Computed values

formula & space group & case & functional & remark & formation enthalpy [eV/atom] \\
\hline
Zr$_{2}$B & R3m & - & r²SCAN & - & -0.5 \\
Ba6RuPtPd8Au8 & P2 & - & PET-OMat-S (machine-learned potential) & - & -0.5 \\
La$_{2}$PdCuGe$_{2}$ & P$\bar{6}$m2 & - & PET-OMat-S (machine-learned potential) & - & -0.8 \\
SrPb$_{2}$Te$_{2}$Se & C2 & - & PBEsol & - & -0.9 \\
ordered Cs$_{3.5}$Rb$_{0.5}$AsI & Pm & - & MS-PBEl & doubtful: it includes the strain energy of another functional's geometry & -0.7 \\
CdSn$_{2}$S$_{3}$ & Imm2 & two-dimensional crystal, number of layers: 1 & PET-MAD-S 1.6 (machine-learned potential) & doubtful: it includes the strain energy of another functional's geometry & -0.5 \\
CaNbB$_{4}$ & P6/mmm & - & PBEsol & - & -0.6 \\
RhGaSb & F$\bar{4}$3m & - & r²SCAN & - & -0.4 \\
HfVS2Se2 & Cm & - & PET-OMat-S (machine-learned potential) & doubtful: it includes the strain energy of another functional's geometry & -1.1 \\
TiRu$_{3}$Al$_{2}$ & Cmmm & - & LDA & doubtful: it includes the strain energy of another functional's geometry & -0.7 \\
SrCaTi2O6 & I-42m & - & PBEsol & - & -3.3 \\
CaLaY$_{2}$C$_{8}$ & Imma & - & PBEsol & - & -0.1 \\
KRbSn$_{2}$S$_{3}$ & R$\bar{3}$m & - & LDA & doubtful: it includes the strain energy of another functional's geometry & -0.8 \\
ordered HfTaTe$_{0.75}$Se$_{0.25}$ & I4mm & - & r2SCAN-L & doubtful: it includes the strain energy of another functional's geometry & -0.6 \\
ScIrGa2 & Cmcm & - & PET-MAD-S 1.6 (machine-learned potential) & - & -0.8 \\
CuAg$_{2}$InP$_{2}$O$_{8}$ & C2/m & - & PBEsol & - & -1.5 \\